Computed values

RPBE gives a MoFeP(11-21) slab (space group P-62m, no. 189) (remark: on the FeP side of (11−21), next to Fe and Mo) an activation barrier Ea for dissociating gaseous N2 on the surface, calculated with the RPBE functional of 0.48 eV, an activation barrier Ea for N2(ads) dissociation calculated with the RPBE functional of 0.96 eV and a transition-state energy ETS for dissociative adsorption of N2 with the RPBE functional of 0.48 eV.
DFT-r2SCAN predicts that LiSrLaMg3N4 (space group C2/m, no. 12) has a heat of formation of -0.9 eV/atom.
r2SCAN+rVV10 gives NaSc2Te4 (space group R-3m) a volume per atom of 29 Å^3/atom.
DFT-r2SCAN gives a Pd5Si2(111) slab (space group C2/c, no. 15) a H2S adsorption energy ΔE_ads in the molecular state from r2SCAN of -0.88 eV.
DFT-r2SCAN predicts that NbMn (space group Pm-3m) has a heat of formation of 0.0 eV/atom.
r2SCAN+rVV10 predicts that SnGe2S6 (space group Fdd2, no. 43) has a volume per atom of 27 Å^3/atom.
DFT (LDA) gives Pt4In3Ge4 (space group R-3m) a K0 of 131 GPa.
DFT-r2SCAN predicts that LiCu3S2 (space group Pn-3m, no. 224) has an ion-clamped dielectric constant (r²SCAN) of 11.93.
DFT-r2SCAN gives YCuZn2O4 (space group P-3m1, no. 164) a crystal density of 5.38 g/cm3 and a cohesive energy (E_coh) of 4.87 eV/atom.
DFT-r2SCAN gives YOsAl2 (space group Cmcm, no. 63) a magnetic moment of 0.0 μB/atom.
DFT-r2SCAN gives CaGdAlO4 (calcium gadolinium aluminate) (space group I4mm, no. 107) a maximum on-site magnetic moment of 6.85 μB, a μ_0M_s of 0.00 T and an energy by which FM order is favored over the best competing order of -1 meV per magnetic atom.
DFT-r2SCAN gives the (0001) surface of Hf5Ge3B (space group P63/mcm) a specific surface energy of 2.0 J/m^2.
DD-RSH-CAM with spin-orbit coupling gives HgZnIn2Ga2Sn2As2P6 (space group P1, no. 1) a calculated DD-RSH-CAM minimum direct gap minus fundamental gap of 0.00 eV.
r2SCANh gives Sr16Bi8Sc7RhO48 (space group P-1, no. 2) a heat of formation of -2.6 eV/atom.
DFT-r2SCAN predicts that Ni5Co3O16 (space group R-3m, no. 166) has a volume per atom of 10 Å^3/atom.
r2SCAN+rVV10 gives NiTe3 (space group P-3m1, no. 164) a K0 of 53 GPa.
the study of adsorption in HSE06 (starting from r2SCAN's structures) predicts that a Ti28Au12Si2C21(001) slab (space group P-1, no. 2) has an E_ads(H) from HSE06 of -0.37 eV, an E_ads(Cl) from HSE06 of -0.97 eV and a hydrogen adsorption energy minus chlorine adsorption energy with the HSE06 hybrid functional of 0.61 eV.
r2SCAN+rVV10 predicts that Li2Pb2TeSe2 (space group R-3m, no. 166) has a magnetic moment of 0.0 μB/atom.
DFT-r2SCAN predicts that the (0001) surface of K2B3C13 (space group P6/mmm) (remark: on the first side of (0001), next to B and K) has a H2 dissociation barrier starting from the gas-phase molecule at the r2SCAN level of 0.92 eV, a ΔE‡_diss(H2*, r²SCAN) of 1.06 eV, an ETS for H2 dissociation in r2SCAN of 0.92 eV and a DFT-r2SCAN energy of side-by-side H2 dissociation products of 0.84 eV.
DFT-r2SCAN predicts that Cd2Pt2O7 (space group Fd-3m) has a volume per atom of 12 Å^3/atom.
r2SCAN+rVV10 gives Rb2Sc6Te9 (space group P-62m, no. 189) a volume per atom of 32 Å^3/atom.
DFT-r2SCAN gives Mg3In2Si3O12 (space group Pnma) a magnetic moment of 0.0 μB/atom.
r2SCAN+rVV10 predicts that GdCuHg7Cd3Te4Se8 (space group P1, no. 1) has a crystal density of 7.07 g/cm3, an energy above the convex hull of competing phases of 94 meV atom⁻¹ and a cohesive energy (E_coh) of 2.48 eV/atom.
an independent-particle absorption spectrum (r2SCAN+rVV10, shifted to HSE06's gap) predicts that Tl4Y7UCl28 (space group P1, no. 1) (gap: HSE06, wavelength: 589, thickness: 500) has a calculated optical absorption edge minus bandgap of 0.12 eV, a refractive index at 589 nm of 1.90 and a birefringence Δn at 589 nm of 0.059.